First-principles data

When a surface Cu atom (bonded to O, and to O of the adsorbate; 0.6 Å below the adsorbate-free surface's top heavy atom) beside intact adsorbed EtOH on clean Cu₂O(111) (coverage 0.81 × 10¹⁴ cm⁻²) is calculated with HSE06 ΔSCF on r2SCAN+rVV10 geometries (remark: its lab check passed, but had no case like this; another termination may be more stable; the surface is metastable, as it has a lower form; includes a rearrangement of the slab; less sure for a transition metal in a compound), the XPS chemical shift of Cu 2p3/2 from the substrate component is 0.31 eV.